Calculations on monoclinic Li2CS3 (space group C2/c) with PBEsol yield a formation energy per atom of -0.51 eV atom⁻¹.
Calculations on monoclinic Mg5Au2Zn5 (space group Pm) with PET-OMAD-S (machine-learned potential) yield an average volume per atom of 17.7 A^3/atom.